transition state of the gas-phase protolysis Pt(MeCp)(CH3)3 + N2H4 → Pt(NH2NH)(CH3)3 + MeCpH, singlet path; MeCpH: 1-methylcyclopentadiene by ωB97X-D3(BJ) → length of the developing hydrogen–carbon bond 1.18 Å, MBO(H···C) for the bond being formed 0.74
otherwise H-passivated (110) surface of Si, band of the rock of CH3 bonded to Si (mixed with the wag of SiH2 bonded to C and Si; the higher in wavenumber of 2 such; 2 modes per cell) at the reacting site before the step SiH2CH3* → SiH* + CH4(g) (at two bonded surface atoms (Si-SiH2CH3 and Si-H)), 1.3 nm² cell by PBEsol (remark: not checked against measurements; rough, from few k-points) → infrared intensity per cell, sum of the two in-plane polarizations 130 km/mol
Si substituting for Hf paired with an O vacancy at the 180° domain wall on (010) in polar orthorhombic (Pca2₁) Hf0.5Zr0.5O2, with the tetragonal pattern reversed and the polar layers in register, which is locally Pbca, cations ordered in planes that alternate along c, charge 0, defect at (0, 0, 0) and (0.25, -0.25, 0.25) of the non-polar parent's cell, 3-fold O site, one defect per 53 Å² of wall, wall moving with oxygen crossing the cation plane by HSE06 on r2SCAN+rVV10 geometries (remark: not checked against measurements; the defect partly reverses its neighbours; a lower path may be missing; an upper bound) → easier-direction activation barrier for a domain-wall step across the defect 0.433 eV, activation energy for the domain wall to step through the defect (harder direction) 1.005 eV, overall energy barrier for the domain wall to pass the defect, easier direction 1.782 eV, overall energy barrier for the domain wall to pass the defect, harder direction 1.783 eV
reaction Co(NO)* → Co* + NO* on Si-terminated CoSi2(111) precovered with 2.7 Co per nm², 1.12 nm² cell by optB88-vdW//rev-vdW-DF2 (remark: the same calculation in rev-vdW-DF2 missed its lab check on clean surfaces' barriers; the program warned about an electronic state) → ETS − EIS, with the adsorbed reactant as initial state 1.46 eV, activation barrier for the back reaction starting from separately adsorbed products 1.55 eV, ΔΔE_TS (covered − clean, each vs. gas phase) 0.25 eV